First-principles data

the reaction Ir(CO)2* → Ir(CO)* + CO* on Si-terminated IrSi(011) (axes b < a < c) was studied in RPBE//rev-vdW-DF2 (remark: the barrier may be too low, as DFT didn't follow the whole path), where its activation barrier from the adsorbed reactant equals 1.20 eV. Within HSE06, a Ti interstitial defect in 4H-silicon carbide (4H polytype, charge +2, spin 1, about C3v symmetry, nucleus: C with 4 Si at 1.87 to 2.05 Å and 1 Ti at 2.09 Å, 2.09 Å from the atom with the most spin, mean of 3 alike) is found to have an isotropic ¹³C hyperfine coupling a of -1.99 MHz, an axial ¹³C hyperfine coupling b (A∥ = a + 2b) of -1.41 MHz, a net spin on the atom (in its Voronoi cell) of 0.094 electrons, a net s spin on the atom (in its PAW sphere) of 0.001 electrons and a net p spin on the atom (in its PAW sphere) of 0.038 electrons.